According to r2SCAN+rVV10//rev-vdW-DF2, the reaction SiH2I2* → SiHI2* + H* on Si-terminated TaSi2(10-12) precovered with 15.7 F per nm² (1.53 nm² cell) (remark: the same calculation in rev-vdW-DF2 missed its lab check on clean surfaces' barriers; the surface itself rearranges; it may split as it lands; the layer has a lower arrangement that the search missed; the layer rearranges into a lower form than its reference; the search may have missed a lower arrangement of the layer; may include a further rebuilding of the surface) has a transition-state energy relative to the adsorbed reactant of 1.19 eV.

According to optB88-vdW//rev-vdW-DF2, H loss from Si2H6* to give SiH3SiH2* and H* on the Si-terminated (10-12) facet of NbSi2 already carrying 13.7 Si adatoms per nm² (simulation cell of 1.53 nm² in the surface plane) (remark: the same calculation in rev-vdW-DF2 missed its lab check on clean surfaces' barriers; the layer has a lower arrangement that the search missed) has a transition-state energy relative to the adsorbed reactant of 0.74 eV, an activation energy of the reverse reaction from the separately adsorbed products of 1.72 eV and a transition-state energy relative to the gas-phase reactant of 0.20 eV.

According to RPBE//rev-vdW-DF2, CoH(PF3)4* → Co(PF3)4* + H* on Co/Si-terminated CoSi2(110) (remark: the reactant is unbound in this method, so this means little) has a transition-state energy relative to the adsorbed reactant of 1.01 eV.

According to RPBE//rev-vdW-DF2, the dissociation of adsorbed CH3CH(CH3)OH to adsorbed CH3C(CH3)OH and H on Mo(110) with 2.3 preadsorbed acetylacetonate ligands per nm² (1.75 nm² cell, acac: acetylacetonate) (remark: the layer has a lower arrangement that the search missed; the barrier may be too high, as the path starts above the reactants' lowest state; the reactant is unbound in this method, so this means little) has a transition-state energy relative to the adsorbed reactant of 1.36 eV.

According to rev-vdW-DF2, the reaction N2H4* → 2 NH2* on Ir(111) precovered with 2.5 Me-amd per nm² (1.61 nm² cell, Me-amd: N,N'-dimethylacetamidinate) (remark: this method missed its lab check on clean surfaces' barriers) has a transition-state energy relative to the adsorbed reactant of 0.38 eV and an activation energy of the reverse reaction from the separately adsorbed products of 1.33 eV.

According to RPBE//rev-vdW-DF2, the elementary step CF3C(O)2CHC(CF3)O* + * → CHC(CF3)O* + CF3C(O)O* on Rh(100) has a transition-state energy relative to the adsorbed reactant of 0.53 eV.

At the RPBE//rev-vdW-DF2 level, the reaction HBr* → Br* + H* on Al-terminated Al3Ta(110) precovered with 7.2 Br per nm² (1.4 nm² cell) (remark: the surface itself rearranges; the layer has a lower arrangement that the search missed; may include a further rebuilding of the surface; the saddle is mainly another motion than the bond's breaking) shows a transition-state energy relative to the adsorbed reactant of 0.92 eV.

At the rev-vdW-DF2 level, the reaction Ti(CH3CH(CH2)O)(CH3CH(CH3)O)* → Ti(CH3CH(CH3)O)* + CH3CH(CH2)O* on Si/Ti-terminated Ti5Si3(0001) (remark: this method missed its lab check; the program warned about an electronic state) shows a transition-state energy relative to the adsorbed reactant of 1.60 eV.